Within r2SCAN+rVV10, CaLa4S5 (I4/m) is found to have a bulk modulus of 82 GPa. TaSbS4 (P2/m) was studied in r2SCAN+rVV10, where its bulk modulus equals 34 GPa. Ni5AuGa4 (P4/mmm) was studied in r2SCAN meta-GGA, where its reflectance (450 nm) equals 43 %, its reflectance (550 nm) equals 48 %, its reflectance (633 nm) equals 56 % and its reflectance (650 nm) equals 58 %. Within r2SCAN meta-GGA, trigonal MgCu₂K₃Cl₉ (P3̄m1) is found to have an electron effective mass of 0.98 m_e. orthorhombic CrBeCsTe₃ (Cmcm) was studied in r2SCAN+rVV10, where its volume equals 30.2 Å³/atom. Within r2SCAN meta-GGA, delta-Er₂S₃ is found to have a distance to the next valence band of 0.12 eV. orthorhombic Ga₂PdY₅ (Pbam) was studied in r2SCAN meta-GGA, where its states at the Fermi level per eV per atom of its element (Y 4d) equals 0.70, its states at the Fermi level per eV per atom of its element (Pd 4d) equals 0.10, its states at the Fermi level per eV per atom of its element (Ga 4s) equals 0.015 and its states at the Fermi level per eV per atom of its element (Ga 4p) equals 0.39. cubic AlZnCuNi (F4̄3m) was studied in r2SCAN meta-GGA, where its electrons per atom (filled shells, Ni 3d) equals 9.0, its band centre from the Fermi level (filled shells, Ni 3d) equals -1.97 eV, its electrons per atom (filled shells, Cu 3d) equals 9.8, its band centre from the Fermi level (filled shells, Cu 3d) equals -3.88 eV, its electrons per atom (filled shells, Zn 3d) equals 9.9 and its band centre from the Fermi level (filled shells, Zn 3d) equals -7.77 eV.